Q: What does MACE-MPA-0 (machine-learned potential) give for BaSr3Au2O [Immm] (remark: doubtful: the cell and its end members may not have kept one structure)?
A: The excess enthalpy over a mechanical mixture of I4/mmm Ba4Au2O and I4/mmm Sr4Au2O is 42.37 meV per atom.

Q: What does TM give for Ba3SrAu2O [No. 71] (remark: doubtful: it includes the strain energy of another functional's geometry)?
A: The excess enthalpy over a mechanical mixture of I4/mmm Ba4Au2O and I4/mmm Sr4Au2O is -15.21 meV per atom.